Calculated properties

With r2SCAN, we obtain for the (111) surface plane of Sr2Ru3O8 (C2/m) a surface energy per unit area of 0.9 J m-2.
Calculations on Li2ZnTi21Se42I (R3) (scheme: MBD-FI, parts: layers) with HSE06 without dispersion (on r2SCAN+rVV10's structures) yield an exfoliation energy (HSE06, no vdW correction) of -0.1 meV/Å^2.
Calculations on Li3LaGdNb19O32 (P1) with r2SCAN yield a crystallographic density Dx of 5.75 g/cm³, a signed distance to the hull of all other phases (positive above) of 150 meV atom⁻¹ and an atomization energy per atom of 6.58 eV/atom.
With r2SCAN, we obtain for Bi2Mg4O9 (P-3c1) a theoretical energy band gap of 1.1 eV.